Simulation summary

PBEsol+SOC gives NbC [No. 187] (fixed NbN cell) a density of states within about 0.2 eV of the Fermi level of 0.716 states/eV per atom and a mean Fermi velocity of 4.126 10⁵ m/s.